Calculated properties

[HISS] interstitial H near the interface of pseudomorphic Si0.75Ge0.25 on Si(001), 8.3 Å into the Si0.75Ge0.25 from interface 1, bonded to 2 Si at charge +1, bonded to 1 Si at charge -1 (remark: one site in one model; the same calculation in HSE06 missed its lab check): +1/-1 CTL relative to the Si0.75Ge0.25 VBM = 0.71 eV
[r2SCAN] Si dangling bond (backed by two Si and one Ge) with N in place of the Si near the interface of HfO2/SiO2 on Si0.75Ge0.25(001) strained to Si, 0.5 Å into the Si0.75Ge0.25 from interface 1, the upper (001) face of Si0.75Ge0.25 against SiO2 (remark: one site in one model; one charge is only metastable; the same calculation in HSE06 missed its lab check): 0/-1 CTL relative to the Si0.75Ge0.25 VBM = 0.67 eV, -1/-2 CTL relative to the Si0.75Ge0.25 VBM = 0.84 eV